Simulation summary

| Crystal | Case | Theory | avg. Hf bond length, mid-domain [Å] | avg. Zr bond length, mid-domain [Å] | Average hafnium bond length at the domain wall [Å] | Average zirconium bond length at the domain wall [Å] |
|---|---|---|---|---|---|---|
| (010)-oriented 180° domain boundary in polar orthorhombic Hf₀.₈₇₅Zr₀.₁₂₅O₂, space group Pca2_1 | tetragonal distortion pattern preserved across the wall, polar layers aligned, single random configuration of 216 sites | r²SCAN+rVV10 | 2.144 | 2.157 | 2.160 | 2.176 |